Computed values

formula	space group	theory	remark	excess enthalpy over a mechanical mixture of I4/mmm TiO2 and I4/mmm GeO2 [meV/atom]
TiGe3O8	#44	r²SCAN+rVV10	doubtful: it includes the strain energy of another functional's geometry	34.08